Calculated properties

## β-SiC, interstitial H complexed with substitutional P on the Si site, 3C polytype, charge 0, C3v symmetry, local vibrational mode: the 4th highest of 4 found about its light atoms, mostly of atoms other than the defect's H and P, in a phonon gap
DFT (r2SCAN) results
remark: its lab check passed, but had no case like this; the defect has a further local mode, which wasn't calculated
harmonic wavenumber: 687 cm-1
harmonic wavenumber (¹³C in place of ¹²C at a C 1.90 Å from the defect's P): 671 cm-1

## Si0.5Ge0.5(100) with the buckled-dimer p(2×2) reconstruction, originally bare, with an adsorbed O density of 19.6 atoms nm⁻², removal of one surface atom as Ge(g), 1.23 nm² cell
HSE06//r²SCAN+rVV10 results
remark: not checked against measurements; a rebuilt layer, which a real surface needn't reach; an upper bound; one random arrangement of the alloy
removal energy (at the easiest site found, with any ligands taken from the surface): 3.81 eV

## interstitial B near the interface of SiO2 on Si3N4, 1.1 Å into the amorphous Si3N4 from interface 2, bonded to 1 N + 2 O at charge +3, bonded to 1 N + 1 O + 1 Si at charge -1
hybrid DFT (HSE06) results
remark: one site in one model
net spin moment (charge state 0): 1 μB
length of the B atom's shortest bond, to O (charge state 0): 1.355 Å
intrinsic atomic orbital (IAO) charge of the B atom (charge state 0): -0.03 e
largest Hirshfeld spin of one atom, on Si (charge state 0): 0.31 μB

## clean Cu(111), surface Cu atom (bonded to 9 Cu, and to O of the adsorbate; 0.1 Å above the adsorbate-free surface's top heavy atom) beside intact adsorbed Co(CO)3(NO), coverage 1.14 per nm²
RPBE ΔSCF on r²SCAN+rVV10 geometries results
remark: its lab check passed, but had no case like this
core-level Cu 2p3/2 binding energy (from the Fermi level, calibrated to one measured line): 932.53 eV
core-level Cu 2p3/2 binding-energy shift (relative to the substrate's own line): -0.28 eV